Computed values

non-crystalline SiO2 with 4.1 surface OH groups per square nanometer, inhibitor layer of (dimethylamino)trimethylsilane (bound by SiMe3(NMe2) + H* → SiC3H9* + C2H7N), 1.45 nm² cell, 0.7 molecules per nm²; r2SCAN+rVV10 (remark: one patch of a glass that a learned potential made; the slab has a lower form); highest occupied Kohn-Sham eigenvalue of the slab, measured from the vacuum level -7.62 eV; energy of the slab's lowest empty electronic level with the vacuum level at zero -1.82 eV
fluorine-passivated Si0.5Ge0.5(100)-2×1 surface with a single F bonded to every dimer atom, etch step (*Si)2SiF2 → the surface without it + SiF2(g) (SiF2 leaving; once the site has reacted with 1 F2), at the Si that starts bonded to F at 1.59, F at 1.59, Si at 2.34 and Si at 2.34 Å, whose 2.34 Å bond breaks, 1.22 nm² cell; r2SCAN+rVV10 (remark: its k-points omit Γ, so the gap may be too wide; one random arrangement of the alloy); vacuum-aligned HOMO level of the starting slab -7.05 eV; energy of the lowest unoccupied state of the initial slab, referenced to vacuum -5.57 eV; highest occupied energy level of the slab relative to vacuum after the reaction step and removal of any gaseous product -7.04 eV; lowest unoccupied energy level of the slab relative to vacuum after the reaction step and removal of any gaseous product -6.30 eV
fully OH-capped Si(111) (1:1 ratio of OH to top-layer Si), etch step (*Si)3Si(OH) + HCl(g) → (*Si)3SiCl + H2O(g) (HCl replacing OH), 1.15 nm² cell; r2SCAN+rVV10 (remark: its k-points omit Γ, so the gap may be too wide); vacuum-aligned HOMO level of the starting slab -4.56 eV; energy of the lowest unoccupied state of the initial slab, referenced to vacuum -3.26 eV; highest occupied energy level of the slab relative to vacuum after the reaction step and removal of any gaseous product -4.80 eV; lowest unoccupied energy level of the slab relative to vacuum after the reaction step and removal of any gaseous product -3.49 eV
clean wurtzite ZnO(10-10) surface, etch step COF2(g) → COF (on 1 O and 1 Zn) + F (on 2 Zn) (COF2 breaking its C-F bond), 1.34 nm² cell; r2SCAN+rVV10; vacuum-aligned HOMO level of the starting slab -5.91 eV; energy of the lowest unoccupied state of the initial slab, referenced to vacuum -4.68 eV; outward dipole moment of the cell with the products adsorbed, relative to the unreacted surface -0.23 e Å
amorphous Si3N4 with F and NH surface densities of 4.3 and 4.3 nm⁻², respectively, etch step (*N)SiF3 + F2(g) → *NF + SiF4(g) (F2 breaking the last Si-N back bond; once the site has reacted with 2 HF), at the Si that starts bonded to F at 1.57, F at 1.58, F at 1.58 and N at 1.67 Å, whose 1.67 Å bond breaks, 1.16 nm² cell; r2SCAN+rVV10 (remark: its edge-sharing tetrahedra may be unusually reactive; one patch of a glass that a learned potential made; one site of one small amorphous model; the surface is metastable, as it has a lower form); highest occupied energy level of the slab relative to vacuum after the reaction step and removal of any gaseous product -6.27 eV; lowest unoccupied energy level of the slab relative to vacuum after the reaction step and removal of any gaseous product -2.19 eV; change in perpendicular dipole moment per cell from the starting surface to the end of the step (positive towards the vacuum, any evolved gas removed) -0.03 e Å
AlN(10-10) with NH2 and H coadsorbed on all surface Al and N sites, respectively (one per site), reaction N-H* + BCl3 → N-BCl2* + HCl (first ligand exchange), 0.93 nm² cell; r2SCAN+rVV10; vacuum-referenced highest occupied level of the unreacted slab -5.28 eV; E_LUMO of the slab vs. vacuum (before the step) -1.14 eV; highest occupied level of the slab relative to the vacuum level after the reaction and removal of any gaseous product -5.98 eV; energy of the slab's lowest unoccupied state relative to the vacuum level after reaction and removal of any gas-phase product -1.88 eV
Ge(100)-(2×1) with H-Ge-Ge-H surface dimers (one H per dimer atom), full inhibitor layer of (dimethylamino)trimethylsilane (bound by SiMe3(NMe2) + H* → SiC3H9* + C2H7N), 1.28 nm² cell, 3.1 molecules per nm²; r2SCAN+rVV10 (remark: the full layer is unfavourable at 200 °C and 100 Pa; this layer may not form); highest occupied Kohn-Sham eigenvalue of the slab, measured from the vacuum level -4.04 eV; energy of the slab's lowest empty electronic level with the vacuum level at zero -2.70 eV
initially bare HfO2(-111) (monoclinic phase), 6.9 O/nm² exchanged, 2 Br in for every O out, 1.31 nm² cell; HSE06//r2SCAN+rVV10 (remark: a rebuilt layer, which a real surface needn't reach); VBM position of the slab on the absolute vacuum scale -8.01 eV; lowest empty electronic level of the slab, measured from vacuum -4.22 eV